First-principles data

AlN in the NaCl (B1) structure containing 50% indium on the metal sites, relaxed lattice parameters and positions (zero stress), one Al<sub>24</sub>In<sub>24</sub>N<sub>48</sub> SQS, no configurational averaging
functional: r²SCAN+rVV10
effective coordination number of Al: 5.3
mean bond length of Al: 2.056 Å
effective coordination number of In: 5.7
mean bond length of In: 2.263 Å
effective coordination number of N: 5.1
mean bond length of N: 2.136 Å

Pca2₁ ZrO<sub>2</sub> with 12.5% Al on cation sites and 6.25% F on anion sites, relaxed lattice parameters and positions (zero stress), one Zr<sub>28</sub>Al<sub>4</sub>O<sub>60</sub>F<sub>4</sub> SQS, no configurational averaging
functional: r²SCAN+rVV10
remark: the polar phase is strongly distorted; a more distorted form of the stress-free polar phase is lower
effective coordination number of Al: 5.6
mean bond length of Al: 1.910 Å
effective coordination number of Zr: 6.1
mean bond length of Zr: 2.120 Å
effective coordination number of O: 3.1
mean bond length of O: 2.087 Å

orthorhombic antipolar Hf<sub>0.5</sub>Zr<sub>0.5</sub>O<sub>2</sub> (space group No. 61, Pbca) containing aluminum on 6.25% of its cation sites and charge-balancing oxygen vacancies on 1.56% of its O sites, Hf<sub>15</sub>Zr<sub>15</sub>Al<sub>2</sub>O<sub>63</sub> SQS supercell, one configuration, matched to the polar phase's (001) plane at +2% biaxial strain, own lowest-energy orientation
functional: r²SCAN+rVV10
effective coordination number of Al: 4.8
mean bond length of Al: 1.917 Å
effective coordination number of Hf: 6.8
mean bond length of Hf: 2.145 Å
effective coordination number of Zr: 6.6
mean bond length of Zr: 2.153 Å

zinc blende Al0.75Sc0.25N with B on 2.08% of the cation sites, stress-free, one quasi-random Al35Sc12BN48 cell
functional: r²SCAN+rVV10
effective coordination number of Al: 4.0
mean bond length of Al: 1.905 Å
effective coordination number of Sc: 4.0
mean bond length of Sc: 2.065 Å
effective coordination number of B: 3.9
mean bond length of B: 1.663 Å

Zr-substituted wurtzite Al<sub>0.75</sub>Sc<sub>0.25</sub>N (cation-site fraction 6.25%) with compensating cation vacancies (cation-site fraction 2.08%), relaxed lattice parameters and positions (zero stress), one Al<sub>32</sub>Sc<sub>12</sub>Zr<sub>3</sub>N<sub>48</sub> SQS, no configurational averaging
functional: r²SCAN+rVV10
effective coordination number of Al: 4.0
mean bond length of Al: 1.902 Å
effective coordination number of Sc: 4.0
mean bond length of Sc: 2.086 Å
effective coordination number of Zr: 4.5
mean bond length of Zr: 2.104 Å

wurtzite AlN with As on 8.33% of the anion sites, stress-free, Al48N44As4 cell
functional: r²SCAN+rVV10
effective coordination number of Al: 3.7
mean bond length of Al: 1.911 Å
effective coordination number of N: 4.0
mean bond length of N: 1.906 Å
effective coordination number of As: 4.4
mean bond length of As: 2.328 Å

layered hexagonal (held flat) Al0.83Sc0.17N with In on 12.5% of the cation sites, stress-free, one quasi-random Al34Sc8In6N48 cell
functional: r²SCAN+rVV10
effective coordination number of Al: 4.4
mean bond length of Al: 1.966 Å
effective coordination number of In: 4.8
mean bond length of In: 2.162 Å
effective coordination number of Sc: 4.8
mean bond length of Sc: 2.108 Å

rutile-type TiO<sub>2</sub> with 4 substitutional Al on the Ti sublattice and 2 vacancies on the O sublattice per 12-formula-unit cell, lowest arrangement found, stress-free, space group Pmma
functional: r²SCAN+rVV10
remark: not checked against measurements
effective coordination number of Al: 5
largest displacement of Al from its ideal site: 0.24 Å
largest displacement of O from its ideal site: 0.19 Å

zinc blende Al0.67Sc0.33N with B on 16.7% of the cation sites, stress-free, one quasi-random Al24Sc16B8N48 cell
functional: r²SCAN+rVV10
effective coordination number of Al: 3.9
mean bond length of Al: 1.898 Å
effective coordination number of Sc: 4.0
mean bond length of Sc: 2.089 Å
effective coordination number of B: 3.0
mean bond length of B: 1.512 Å

perovskite-phase LaAlO<sub>3</sub>, (111) layer biaxially strained by 0%, C2/c space group
functional: r²SCAN+rVV10
remark: not checked against measurements; its symmetry isn't settled
effective coordination number of Al: 6
largest displacement of Al from its ideal site: 0.00 Å
largest displacement of O from its ideal site: 0.18 Å

Nd-substituted AlN in the layered hexagonal phase, kept flat, with Nd at 33.3% cation-site occupancy, relaxed lattice parameters and positions (zero stress), one Al<sub>32</sub>Nd<sub>16</sub>N<sub>48</sub> SQS, no configurational averaging
functional: r²SCAN+rVV10
effective coordination number of Al: 3.7
mean bond length of Al: 1.930 Å
effective coordination number of Nd: 4.4
mean bond length of Nd: 2.346 Å
effective coordination number of N: 3.0
mean bond length of N: 1.958 Å

Mg/Zr co-substituted AlN in the layered hexagonal phase, kept flat, with cation-site fractions of 16.7% and 16.7%, respectively, relaxed lattice parameters and positions (zero stress), one Al<sub>32</sub>Mg<sub>8</sub>Zr<sub>8</sub>N<sub>48</sub> SQS, no configurational averaging
functional: r²SCAN+rVV10
effective coordination number of Al: 4.4
mean bond length of Al: 1.964 Å
effective coordination number of Mg: 4.8
mean bond length of Mg: 2.102 Å
effective coordination number of Zr: 4.8
mean bond length of Zr: 2.100 Å

anatase TiO<sub>2</sub> co-doped with 1 Al and 1 P on Ti sites per 16 formula units, most stable configuration found, fully relaxed cell, P1 symmetry
functional: r²SCAN+rVV10
remark: not checked against measurements
effective coordination number of Al: 4.9
largest displacement of Al from its ideal site: 0.39 Å
mean bond length of P: 1.549 Å
shortest bond of P: 1.522 Å
effective coordination number of P: 4
largest displacement of P from its ideal site: 0.49 Å

Al<sub>0.67</sub>Sc<sub>0.33</sub>N in the NaCl (B1) structure containing 16.7% gallium on the metal sites, relaxed lattice parameters and positions (zero stress), one Al<sub>24</sub>Sc<sub>16</sub>Ga<sub>8</sub>N<sub>48</sub> SQS, no configurational averaging
functional: r²SCAN+rVV10
effective coordination number of Al: 5.9
mean bond length of Al: 2.072 Å
effective coordination number of Sc: 5.9
mean bond length of Sc: 2.170 Å
effective coordination number of Ga: 5.8
mean bond length of Ga: 2.117 Å

layered hexagonal (held flat) Al0.67Sc0.33N with Y on 4.17% of the cation sites, stress-free, one quasi-random Al30Sc16Y2N48 cell
functional: r²SCAN+rVV10
effective coordination number of Al: 4.5
mean bond length of Al: 1.980 Å
effective coordination number of Sc: 4.8
mean bond length of Sc: 2.117 Å
effective coordination number of Y: 4.9
mean bond length of Y: 2.218 Å

rock salt AlN with Mg on 25% of the cation sites and Hf on 25% of the cation sites, stress-free, one quasi-random Al24Mg12Hf12N48 cell
functional: r²SCAN+rVV10
effective coordination number of Al: 5.7
mean bond length of Al: 2.075 Å
effective coordination number of Hf: 5.8
mean bond length of Hf: 2.155 Å
effective coordination number of Mg: 5.8
mean bond length of Mg: 2.182 Å

AlN in the NaCl (B1) structure containing 25% indium on the metal sites, relaxed lattice parameters and positions (zero stress), one Al<sub>36</sub>In<sub>12</sub>N<sub>48</sub> SQS, no configurational averaging
functional: r²SCAN+rVV10
effective coordination number of Al: 5.7
mean bond length of Al: 2.059 Å
effective coordination number of In: 5.9
mean bond length of In: 2.209 Å
effective coordination number of N: 5.6
mean bond length of N: 2.087 Å

Dy-doped wurtzite AlN with Dy on 16.7% of cation sites, relaxed lattice parameters and positions (zero stress), one Al<sub>40</sub>Dy<sub>8</sub>N<sub>48</sub> SQS, no configurational averaging
functional: r²SCAN+rVV10
effective coordination number of Al: 4.0
mean bond length of Al: 1.907 Å
effective coordination number of Dy: 4.0
mean bond length of Dy: 2.212 Å
effective coordination number of N: 3.7
mean bond length of N: 1.924 Å

wurtzite Al0.75Sc0.25N with Si on 6.25% of the cation sites and compensating vacancies on 2.08% of the cation sites, stress-free, one quasi-random Al32Sc12Si3N48 cell
functional: r²SCAN+rVV10
effective coordination number of Al: 3.9
mean bond length of Al: 1.897 Å
effective coordination number of Sc: 4.0
mean bond length of Sc: 2.076 Å
effective coordination number of Si: 3.8
mean bond length of Si: 1.772 Å

cation-deficient wurtzite Al<sub>0.83</sub>Sc<sub>0.17</sub>N with 4.17% of cation sites vacant to compensate O on 12.5% of anion sites, relaxed lattice parameters and positions (zero stress), one Al<sub>38</sub>Sc<sub>8</sub>N<sub>42</sub>O<sub>6</sub> SQS, no configurational averaging
functional: r²SCAN+rVV10
effective coordination number of Al: 4.0
mean bond length of Al: 1.884 Å
effective coordination number of Sc: 4.0
mean bond length of Sc: 2.061 Å
effective coordination number of N: 3.8
mean bond length of N: 1.910 Å

Ga-doped wurtzite AlN with Ga on 50% of cation sites, relaxed lattice parameters and positions (zero stress), one Al<sub>24</sub>Ga<sub>24</sub>N<sub>48</sub> SQS, no configurational averaging
functional: r²SCAN+rVV10
effective coordination number of Al: 4.0
mean bond length of Al: 1.892 Å
effective coordination number of Ga: 4.0
mean bond length of Ga: 1.942 Å
effective coordination number of N: 4.0
mean bond length of N: 1.915 Å

wurtzite AlN with In on 16.7% of the cation sites, stress-free, one quasi-random Al40In8N48 cell
functional: r²SCAN+rVV10
effective coordination number of Al: 4.0
mean bond length of Al: 1.900 Å
effective coordination number of In: 4.0
mean bond length of In: 2.115 Å
effective coordination number of N: 3.8
mean bond length of N: 1.918 Å

calcium and titanium co-doped zinc blende AlN, 4.17 at.% Ca and 4.17 at.% Ti on the cation sublattice, relaxed lattice parameters and positions (zero stress), one Al<sub>44</sub>Ca<sub>2</sub>Ti<sub>2</sub>N<sub>48</sub> SQS, no configurational averaging
functional: r²SCAN+rVV10
effective coordination number of Al: 4.0
mean bond length of Al: 1.896 Å
effective coordination number of Ti: 4.0
mean bond length of Ti: 1.919 Å
effective coordination number of Ca: 4.0
mean bond length of Ca: 2.207 Å

Be/Si co-doped rocksalt AlN with 12.5% Be and 12.5% Si on the cation sites, relaxed lattice parameters and positions (zero stress), one Al<sub>36</sub>Be<sub>6</sub>Si<sub>6</sub>N<sub>48</sub> SQS, no configurational averaging
functional: r²SCAN+rVV10
effective coordination number of Al: 5.9
mean bond length of Al: 2.002 Å
effective coordination number of Si: 5.9
mean bond length of Si: 1.919 Å
effective coordination number of Be: 3.9
mean bond length of Be: 1.859 Å

Zn-Ta co-doped wurtzite AlN with 33.3% Zn and 16.7% Ta on the cation sites, relaxed lattice parameters and positions (zero stress), one Al<sub>24</sub>Zn<sub>16</sub>Ta<sub>8</sub>N<sub>48</sub> SQS, no configurational averaging
functional: r²SCAN+rVV10
effective coordination number of Al: 3.9
mean bond length of Al: 1.892 Å
effective coordination number of Ta: 3.9
mean bond length of Ta: 1.956 Å
effective coordination number of Zn: 3.8
mean bond length of Zn: 2.016 Å

cubic zinc-blende Al<sub>0.67</sub>Sc<sub>0.33</sub>N with Si substituted on 18.8% of the cation sites and 6.25% of the cation sites left vacant for charge compensation, relaxed lattice parameters and positions (zero stress), one Al<sub>20</sub>Sc<sub>16</sub>Si<sub>9</sub>N<sub>48</sub> SQS, no configurational averaging
functional: r²SCAN+rVV10
effective coordination number of Al: 3.9
mean bond length of Al: 1.891 Å
effective coordination number of Sc: 4.0
mean bond length of Sc: 2.090 Å
effective coordination number of Si: 3.9
mean bond length of Si: 1.765 Å

Hf-substituted wurtzite AlN (cation-site fraction 6.25%) with compensating cation vacancies (cation-site fraction 2.08%), (0001) thin film under +3% biaxial strain, one quasirandom Al<sub>44</sub>Hf<sub>3</sub>N<sub>48</sub> supercell
functional: r²SCAN+rVV10
effective coordination number of Al: 4.0
mean bond length of Al: 1.918 Å
effective coordination number of Hf: 4.2
mean bond length of Hf: 2.071 Å
effective coordination number of N: 3.9
mean bond length of N: 1.925 Å

layered hexagonal (held flat) AlN with Lu on 8.33% of the cation sites, clamped to the wurtzite phase's (0001) plane at +1% biaxial strain, one quasi-random Al44Lu4N48 cell
functional: r²SCAN+rVV10
effective coordination number of Al: 3.7
mean bond length of Al: 1.855 Å
effective coordination number of Lu: 4.6
mean bond length of Lu: 2.110 Å
effective coordination number of N: 3.6
mean bond length of N: 1.864 Å

Er-substituted AlN in the layered hexagonal phase, kept flat, with Er at 16.7% cation-site occupancy, relaxed lattice parameters and positions (zero stress), one Al<sub>40</sub>Er<sub>8</sub>N<sub>48</sub> SQS, no configurational averaging
functional: r²SCAN+rVV10
effective coordination number of Al: 4.3
mean bond length of Al: 1.958 Å
effective coordination number of Er: 4.9
mean bond length of Er: 2.202 Å
effective coordination number of N: 4.2
mean bond length of N: 1.980 Å

beryllium- and oxygen-doped cubic rocksalt AlN (4.17% of cation sites and 4.17% of anion sites, respectively), relaxed lattice parameters and positions (zero stress), one Al<sub>46</sub>Be<sub>2</sub>N<sub>46</sub>O<sub>2</sub> SQS, no configurational averaging
functional: r²SCAN+rVV10
effective coordination number of Al: 6.0
mean bond length of Al: 2.012 Å
effective coordination number of Be: 3.3
mean bond length of Be: 1.818 Å
effective coordination number of N: 5.9
mean bond length of N: 2.006 Å

layered hexagonal (held flat) Al0.83Sc0.17N with compensating vacancies on 4.17% of the cation sites and compensating vacancies on 4.17% of the N sites, relaxed lattice parameters and positions (zero stress), one Al<sub>38</sub>Sc<sub>8</sub>N<sub>46</sub> SQS, no configurational averaging
functional: r²SCAN+rVV10
effective coordination number of Al: 4.4
mean bond length of Al: 1.946 Å
effective coordination number of Sc: 4.6
mean bond length of Sc: 2.083 Å
effective coordination number of N: 4.4
mean bond length of N: 1.964 Å

wurtzite AlN with 8.33% Zn on the cation sublattice and 8.33% O on the anion sublattice, relaxed lattice parameters and positions (zero stress), one Al<sub>44</sub>Zn<sub>4</sub>N<sub>44</sub>O<sub>4</sub> SQS, no configurational averaging
functional: r²SCAN+rVV10
effective coordination number of Al: 4.0
mean bond length of Al: 1.883 Å
effective coordination number of Zn: 3.7
mean bond length of Zn: 2.003 Å
effective coordination number of N: 4.0
mean bond length of N: 1.888 Å